When intermetallic Mo₂RhCu in P4/mmm is calculated with hybrid DFT (HSE06), the calculated E_gap is 0.00 eV.
When the barium tungsten sulfide BaWS₄ in I4₁/a is calculated with PBE0+SOC, the calculated E_gap is 3.07 eV.
We ran TASK on ZrMnCoGe in F-43m (-3% biaxial strain in the (001) plane) (remark: doubtful: the gap is so narrow that the bands may be crossed or inverted) and found that its calculated E_gap is 0.09 eV.
When ZnCdAlGa₃O₈ in P1̄ is calculated with hybrid DFT (HSE06), the calculated E_gap is 3.01 eV.
When the lead zinc oxide Pb₂ZnO₃ in Immm is calculated with DFT-PBEsol, the calculated E_gap is 0.48 eV.
When intermetallic AlZn₃ in R3̄m ((0001) in-plane biaxial strain of -3%) is calculated with MS2, the calculated E_gap is 0.00 eV.
We ran hybrid DFT (HSE06) on Cu2SnS3 in Cc (-0.5% uniaxial strain along [001]) and found that its calculated E_gap is 0.54 eV.
When the hafnium tantalum phosphide HfTa₃P₄ in Pm3̄m is calculated with hybrid DFT (HSE06), the calculated E_gap is 0.00 eV.
When Ti2Co3NiAl6 in I4mm (at 6 GPa) is calculated with DFT-PBEsol, the calculated E_gap is 0.00 eV.
When PdO2F2 in P-1 is calculated with evGW@r2SCAN, the calculated E_gap is 3.08 eV.
We ran optB86b-vdW on intermetallic ZrTiZn in P4/mmm and found that its calculated E_gap is 0.00 eV.
When GeSnS₃Se in Pm is calculated with rVV10, the calculated E_gap is 0.22 eV.
When CsPbAlCl6 in P312 is calculated with DD-r2SCANH, the calculated E_gap is 6.79 eV.
We ran DFT (LDA) on TiMo2B4 in Immm and found that its calculated E_gap is 0.00 eV.
We ran r2SCAN+rVV10 on delafossite LuAgO₂ and found that its calculated E_gap is 2.46 eV.
When the magnesium zinc germanide Mg₃ZnGe₈ in R3̄m is calculated with hybrid DFT (HSE06), the calculated E_gap is 0.00 eV.
We ran rev-vdW-DF2 on AgCu₂AsTe₄ in I4̄2m and found that its calculated E_gap is 0.00 eV.
When Na₂LaScSeS₃ in Pm ((010) in-plane biaxial strain of +1%) is calculated with r2SCAN50, the calculated E_gap is 5.35 eV.
When In₆GaP₂As₅ in R3m is calculated with hybrid DFT (HSE06), the calculated E_gap is 0.39 eV.
When the rubidium copper iodide Rb₃CuI₂ in Immm (ε_biax = +1.5% in the (001) plane, all other strains zero) is calculated with LDA+U, the calculated E_gap is 2.30 eV.
We ran r2SCAN+SOC on the cadmium mercury magnesium telluride CdHg₂Mg₂Te₅ in R3m and found that its calculated E_gap is 0.25 eV.
We ran HSE06+D3(BJ) on In₃GaSe₃S in R3m (at a pressure of 1 GPa) and found that its calculated E_gap is 1.27 eV.
When the indium gallium aluminum phosphide InGaAlP₃ in C222₁ is calculated with DD-PBE0+SOC, the calculated E_gap is 2.18 eV.
When the sodium strontium osmium oxide Na₂SrOsO₆ in Fm3̄m is calculated with DFT-PBEsol (remark: doubtful: two programs disagree under PBEsol), the calculated E_gap is 0.90 eV.